First-principles data

Formula	Space group	System	Method	Remark	Result
calcite-type AlBO3	-	temperature: 300	HSE06	-	κ_ph at 300 K along the most thermally conductive direction, from the BTE at the HSE06 level 42.96 W/m-K; mean lattice contribution to the thermal conductivity at 300 K with all elements monoisotopic (Boltzmann equation, HSE06) 42.74 W/m-K; HSE06-BTE ratio of four-phonon to total scattering for heat-conducting modes at T = 300 K 3.4 %; κ-weighted median phonon MFP (HSE06, BTE, 300 K) 35.6 nm; HSE06 lattice thermal conductivity in the a direction at 300 K from the phonon BTE 42.96 W/m-K; b-axis lattice thermal conductivity at 300 K (HSE06, phonon BTE) 42.96 W/m-K
chalcopyrite-type NaPN2	-	temperature: 300	HSE06	-	κ_ph at 300 K along the most thermally conductive direction, from the BTE at the HSE06 level 16.80 W/m-K; mean lattice contribution to the thermal conductivity at 300 K with all elements monoisotopic (Boltzmann equation, HSE06) 16.08 W/m-K; HSE06-BTE ratio of four-phonon to total scattering for heat-conducting modes at T = 300 K 12.0 %; κ-weighted median phonon MFP (HSE06, BTE, 300 K) 47.2 nm; HSE06 lattice thermal conductivity in the a direction at 300 K from the phonon BTE 16.80 W/m-K; b-axis lattice thermal conductivity at 300 K (HSE06, phonon BTE) 16.80 W/m-K
Bi3TeO9B	P63, no. 173	-	HSE06	-	κ_ph at 300 K along the most thermally conductive direction, from the BTE at the HSE06 level 2.20 W/m-K
ordered MgSe0.2S0.8	I4/mmm, no. 139	-	HSE06	-	κ_ph at 300 K along the most thermally conductive direction, from the BTE at the HSE06 level 7.88 W/m-K
scandium sulfide (Sc2S3)	C2/m, no. 12	temperature: 300	HSE06	-	κ_ph at 300 K along the most thermally conductive direction, from the BTE at the HSE06 level 7.87 W/m-K; mean lattice contribution to the thermal conductivity at 300 K with all elements monoisotopic (Boltzmann equation, HSE06) 5.06 W/m-K; HSE06-BTE ratio of four-phonon to total scattering for heat-conducting modes at T = 300 K 6.2 %; κ-weighted median phonon MFP (HSE06, BTE, 300 K) 40.6 nm; HSE06 lattice thermal conductivity in the a direction at 300 K from the phonon BTE 3.94 W/m-K; b-axis lattice thermal conductivity at 300 K (HSE06, phonon BTE) 7.87 W/m-K
TaAsO5	P-1	temperature: 300	HSE06	-	κ_ph at 300 K along the most thermally conductive direction, from the BTE at the HSE06 level 17.06 W/m-K; mean lattice contribution to the thermal conductivity at 300 K with all elements monoisotopic (Boltzmann equation, HSE06) 13.84 W/m-K; HSE06-BTE ratio of four-phonon to total scattering for heat-conducting modes at T = 300 K 3.0 %; κ-weighted median phonon MFP (HSE06, BTE, 300 K) 82.5 nm; HSE06 lattice thermal conductivity in the a direction at 300 K from the phonon BTE 12.47 W/m-K; b-axis lattice thermal conductivity at 300 K (HSE06, phonon BTE) 12.29 W/m-K
aluminum sulfide (Al2S3)	Cmc21, no. 36	temperature: 300	HSE06	-	κ_ph at 300 K along the most thermally conductive direction, from the BTE at the HSE06 level 13.23 W/m-K; mean lattice contribution to the thermal conductivity at 300 K with all elements monoisotopic (Boltzmann equation, HSE06) 10.94 W/m-K; HSE06-BTE ratio of four-phonon to total scattering for heat-conducting modes at T = 300 K 13.6 %; κ-weighted median phonon MFP (HSE06, BTE, 300 K) 81.0 nm; HSE06 lattice thermal conductivity in the a direction at 300 K from the phonon BTE 8.67 W/m-K; b-axis lattice thermal conductivity at 300 K (HSE06, phonon BTE) 10.71 W/m-K
yttrium scandium nitride (Y5ScN6)	C2/m, no. 12	-	HSE06	-	κ_ph at 300 K along the most thermally conductive direction, from the BTE at the HSE06 level 8.34 W/m-K
GaCr(BO3)2	R-3	temperature: 300	HSE06	without scattering by spins	κ_ph at 300 K along the most thermally conductive direction, from the BTE at the HSE06 level 23.16 W/m-K; mean lattice contribution to the thermal conductivity at 300 K with all elements monoisotopic (Boltzmann equation, HSE06) 22.82 W/m-K; HSE06 lattice thermal conductivity in the a direction at 300 K from the phonon BTE 23.16 W/m-K; b-axis lattice thermal conductivity at 300 K (HSE06, phonon BTE) 23.16 W/m-K; component of the lattice thermal conductivity tensor along c at 300 K (DFT-HSE06, BTE) 20.83 W/m-K
indium hafnium oxide (In2HfO5)	Pnma, no. 62	-	HSE06	-	κ_ph at 300 K along the most thermally conductive direction, from the BTE at the HSE06 level 2.90 W/m-K
Lu2GeO5	C2/c, no. 15	-	HSE06	-	κ_ph at 300 K along the most thermally conductive direction, from the BTE at the HSE06 level 3.70 W/m-K
cristobalite-type BAsO4	I-4	temperature: 300	HSE06	-	κ_ph at 300 K along the most thermally conductive direction, from the BTE at the HSE06 level 45.64 W/m-K; mean lattice contribution to the thermal conductivity at 300 K with all elements monoisotopic (Boltzmann equation, HSE06) 42.43 W/m-K; HSE06-BTE ratio of four-phonon to total scattering for heat-conducting modes at T = 300 K 13.0 %; κ-weighted median phonon MFP (HSE06, BTE, 300 K) 82.1 nm; HSE06 lattice thermal conductivity in the a direction at 300 K from the phonon BTE 45.64 W/m-K; b-axis lattice thermal conductivity at 300 K (HSE06, phonon BTE) 45.64 W/m-K
ZnSi2Se	R3m, no. 160	temperature: 300, grain: 20	HSE06	-	κ_ph at 300 K along the most thermally conductive direction, from the BTE at the HSE06 level 24.56 W/m-K; mean lattice contribution to the thermal conductivity at 300 K with all elements monoisotopic (Boltzmann equation, HSE06) 23.86 W/m-K; HSE06-BTE ratio of four-phonon to total scattering for heat-conducting modes at T = 300 K 11.1 %; κ-weighted median phonon MFP (HSE06, BTE, 300 K) 86.8 nm; HSE06 lattice thermal conductivity in the a direction at 300 K from the phonon BTE 24.56 W/m-K; b-axis lattice thermal conductivity at 300 K (HSE06, phonon BTE) 24.56 W/m-K
YHf3N5	Cmcm	temperature: 300	HSE06	-	κ_ph at 300 K along the most thermally conductive direction, from the BTE at the HSE06 level 22.24 W/m-K; mean lattice contribution to the thermal conductivity at 300 K with all elements monoisotopic (Boltzmann equation, HSE06) 14.44 W/m-K; HSE06-BTE ratio of four-phonon to total scattering for heat-conducting modes at T = 300 K 6.3 %; κ-weighted median phonon MFP (HSE06, BTE, 300 K) 30.3 nm; HSE06 lattice thermal conductivity in the a direction at 300 K from the phonon BTE 22.24 W/m-K; b-axis lattice thermal conductivity at 300 K (HSE06, phonon BTE) 12.99 W/m-K
TlBaPrSc2Se2S4	Cc	temperature: 300	HSE06	-	κ_ph at 300 K along the most thermally conductive direction, from the BTE at the HSE06 level 0.74 W/m-K; mean lattice contribution to the thermal conductivity at 300 K with all elements monoisotopic (Boltzmann equation, HSE06) 0.53 W/m-K; HSE06-BTE ratio of four-phonon to total scattering for heat-conducting modes at T = 300 K 13.7 %; κ-weighted median phonon MFP (HSE06, BTE, 300 K) 7.2 nm; HSE06 lattice thermal conductivity in the a direction at 300 K from the phonon BTE 0.60 W/m-K; b-axis lattice thermal conductivity at 300 K (HSE06, phonon BTE) 0.41 W/m-K
ordered Ga0.75Al0.25N	I-42m, no. 121	temperature: 300	HSE06	-	κ_ph at 300 K along the most thermally conductive direction, from the BTE at the HSE06 level 124.08 W/m-K; mean lattice contribution to the thermal conductivity at 300 K with all elements monoisotopic (Boltzmann equation, HSE06) 134.33 W/m-K; HSE06-BTE ratio of four-phonon to total scattering for heat-conducting modes at T = 300 K 2.5 %; κ-weighted median phonon MFP (HSE06, BTE, 300 K) 388.9 nm; HSE06 lattice thermal conductivity in the a direction at 300 K from the phonon BTE 124.08 W/m-K; b-axis lattice thermal conductivity at 300 K (HSE06, phonon BTE) 124.08 W/m-K
CsCuO	I4/mmm	temperature: 300	HSE06	-	κ_ph at 300 K along the most thermally conductive direction, from the BTE at the HSE06 level 0.87 W/m-K; mean lattice contribution to the thermal conductivity at 300 K with all elements monoisotopic (Boltzmann equation, HSE06) 0.84 W/m-K; HSE06-BTE ratio of four-phonon to total scattering for heat-conducting modes at T = 300 K 17.1 %; κ-weighted median phonon MFP (HSE06, BTE, 300 K) 9.1 nm; HSE06 lattice thermal conductivity in the a direction at 300 K from the phonon BTE 0.82 W/m-K; b-axis lattice thermal conductivity at 300 K (HSE06, phonon BTE) 0.82 W/m-K
AlZnLaP2O	R3m, no. 160	temperature: 300	HSE06	-	κ_ph at 300 K along the most thermally conductive direction, from the BTE at the HSE06 level 11.47 W/m-K; mean lattice contribution to the thermal conductivity at 300 K with all elements monoisotopic (Boltzmann equation, HSE06) 10.29 W/m-K; HSE06-BTE ratio of four-phonon to total scattering for heat-conducting modes at T = 300 K 5.5 %; κ-weighted median phonon MFP (HSE06, BTE, 300 K) 111.0 nm; HSE06 lattice thermal conductivity in the a direction at 300 K from the phonon BTE 11.47 W/m-K; b-axis lattice thermal conductivity at 300 K (HSE06, phonon BTE) 11.47 W/m-K
tin germanide (Sn17Ge2)	P1, no. 1	temperature: 300	HSE06	k-mesh untested	κ_ph at 300 K along the most thermally conductive direction, from the BTE at the HSE06 level 0.79 W/m-K; mean lattice contribution to the thermal conductivity at 300 K with all elements monoisotopic (Boltzmann equation, HSE06) 0.73 W/m-K; HSE06 lattice thermal conductivity in the a direction at 300 K from the phonon BTE 0.75 W/m-K; b-axis lattice thermal conductivity at 300 K (HSE06, phonon BTE) 0.64 W/m-K; component of the lattice thermal conductivity tensor along c at 300 K (DFT-HSE06, BTE) 0.77 W/m-K
Si3P2	C2/m	temperature: 300	HSE06	-	κ_ph at 300 K along the most thermally conductive direction, from the BTE at the HSE06 level 81.57 W/m-K; mean lattice contribution to the thermal conductivity at 300 K with all elements monoisotopic (Boltzmann equation, HSE06) 49.54 W/m-K; HSE06-BTE ratio of four-phonon to total scattering for heat-conducting modes at T = 300 K 7.7 %; κ-weighted median phonon MFP (HSE06, BTE, 300 K) 196.5 nm; HSE06 lattice thermal conductivity in the a direction at 300 K from the phonon BTE 33.95 W/m-K; b-axis lattice thermal conductivity at 300 K (HSE06, phonon BTE) 81.57 W/m-K
TiMgSb2O8	Immm, no. 71	temperature: 300, grain: 20	HSE06	-	κ_ph at 300 K along the most thermally conductive direction, from the BTE at the HSE06 level 26.63 W/m-K; mean lattice contribution to the thermal conductivity at 300 K with all elements monoisotopic (Boltzmann equation, HSE06) 21.92 W/m-K; HSE06-BTE ratio of four-phonon to total scattering for heat-conducting modes at T = 300 K 3.6 %; κ-weighted median phonon MFP (HSE06, BTE, 300 K) 80.8 nm; HSE06 lattice thermal conductivity in the a direction at 300 K from the phonon BTE 14.81 W/m-K; b-axis lattice thermal conductivity at 300 K (HSE06, phonon BTE) 23.59 W/m-K
calcium tantalum niobium oxide (Ca3Ta2Nb4O12)	Pmm2, no. 25	-	HSE06	-	κ_ph at 300 K along the most thermally conductive direction, from the BTE at the HSE06 level 29.58 W/m-K
CaSiTeO6	P-31c	temperature: 300	HSE06	-	κ_ph at 300 K along the most thermally conductive direction, from the BTE at the HSE06 level 17.65 W/m-K; mean lattice contribution to the thermal conductivity at 300 K with all elements monoisotopic (Boltzmann equation, HSE06) 13.97 W/m-K; HSE06-BTE ratio of four-phonon to total scattering for heat-conducting modes at T = 300 K 3.0 %; κ-weighted median phonon MFP (HSE06, BTE, 300 K) 45.6 nm; HSE06 lattice thermal conductivity in the a direction at 300 K from the phonon BTE 17.65 W/m-K; b-axis lattice thermal conductivity at 300 K (HSE06, phonon BTE) 17.65 W/m-K
Be2Ge5N8	Pmn21, no. 31	temperature: 300	HSE06	-	κ_ph at 300 K along the most thermally conductive direction, from the BTE at the HSE06 level 57.62 W/m-K; mean lattice contribution to the thermal conductivity at 300 K with all elements monoisotopic (Boltzmann equation, HSE06) 57.21 W/m-K; HSE06-BTE ratio of four-phonon to total scattering for heat-conducting modes at T = 300 K 1.3 %; κ-weighted median phonon MFP (HSE06, BTE, 300 K) 263.2 nm; HSE06 lattice thermal conductivity in the a direction at 300 K from the phonon BTE 57.62 W/m-K; b-axis lattice thermal conductivity at 300 K (HSE06, phonon BTE) 36.41 W/m-K